DFT results

AuPdBa₂ in Fm3̄m, no. 225 / r2SCAN meta-GGA / mean interband ε2 from 800 to 2500 nm: 1.1
AlNi₆Sc₁₂ in Im3̄, no. 204 / r2SCAN meta-GGA / shear modulus: 35.8 GPa / Young's modulus: 93.7 GPa / Poisson ratio: 0.31 / density: 4.21 g/cm³ / hydrostatic bulk modulus: 81.6 GPa / universal anisotropy index: 0.01
MgY₄La₅ in P4/mmm, no. 123 / r2SCAN meta-GGA / volume: 35.1 Å³/atom
AgPd₆Fe₂ in C2/m, no. 12 / r2SCAN meta-GGA / log moment slope with log volume: 0.13 / hydrostatic bulk modulus: 166 GPa